Relaxed structures from a DFT study of the gas-phase oxidative addition Ru(C6H6) + GeH4 → RuH(C6H6)(GeH3)

They can include metastable forms and fragments. Learned potentials proposed many of the starting structures.

A free molecule (6 C, 1 Ge, 10 H and 1 Ru atoms, singlet), relaxed in ωB97X-D3(BJ):
18
pbc="F F F"
Ru 0.057 0.753 0.13
C 1.454 -0.651 1.202
H 2.511 -0.508 1.439
C 1.093 -1.228 -0.029
H 1.854 -1.554 -0.739
C -0.291 -1.254 -0.38
H -0.599 -1.62 -1.362
C -1.284 -0.795 0.546
H -2.334 -0.802 0.252
C -0.903 -0.314 1.84
H -1.658 0.041 2.543
C 0.464 -0.216 2.146
H 0.783 0.238 3.086
Ge -0.027 1.384 -2.202
H -1.419 1.555 -2.856
H 0.712 0.384 -3.143
H 0.693 2.749 -2.406
H -1.106 1.839 -0.064
